Simulation summary

| Crystal | Symmetry | Theory | Result |
|---|---|---|---|
| Ti2Pd3Pt3 | P6_3/mmc | PBEsol | phonon-limited resistivity at 300 K 24.5 μΩ cm |
| Sr3Bi2V3O14 | P-1 | r2SCAN | density 5.47 g/cm³; energy above competing phases 50 meV/atom; cohesive energy 5.44 eV/atom; states at Fermi level 0.21 per eV per atom |